DFT results

S diffusion along the Σ17 (410)[001] symmetric tilt grain boundary in fcc Cu | DFT (PBEsol) (remark: the same calculation in r2SCAN missed its lab check) | migration barrier of the S_Cu–V_Cu complex in the [001] direction: 0.84 eV | migration barrier of the S_Cu–V_Cu complex in the [1-40] direction: 1.37 eV | activation energy for migration of the S interstitial or interstitialcy along [001]: 0.47 eV
sulfur interfacial diffusion at the coincidence-lattice interface of Cu(111) against N-terminated WC-type TaN(0001), matched at 4:3 surface cells, rotated by 30°, TaN strained by -0.6% and -0.6% | RPBE (remark: the same calculation in r2SCAN missed its lab check; an idealized interface) | migration barrier of the S_Cu–V_Cu complex in the [-101] direction: 0.64 eV | migration barrier of the S_Cu–V_Cu complex in the [1-21] direction: 0.64 eV